Simulation summary

* Na3Cr3TaS8 (C2/m): r²SCAN calculated band gap with spin-orbit coupling 0.00 eV
* Bi2Ti4N (I4/mmm, tetragonal): r²SCAN calculated band gap with spin-orbit coupling 0.00 eV
* CrCoTeO6 (P-31c, trigonal): r2SCAN+U calculated band gap with spin-orbit coupling 0.00 eV
* ZnPt5V4 (P4/mmm, tetragonal): r²SCAN calculated band gap with spin-orbit coupling 0.00 eV
* Mo3W2Cu5Sr10O30 (P-1, triclinic): r2SCAN+U calculated band gap with spin-orbit coupling 1.94 eV
* Ti3FeIr2GaAl2 (Amm2): r²SCAN calculated band gap with spin-orbit coupling 0.00 eV
* U3PbCs4S12 (Im-3m, cubic): HSE calculated band gap with spin-orbit coupling 0.82 eV
* Al4Au3PdSr2 (P-4m2, tetragonal): r²SCAN calculated band gap with spin-orbit coupling 0.00 eV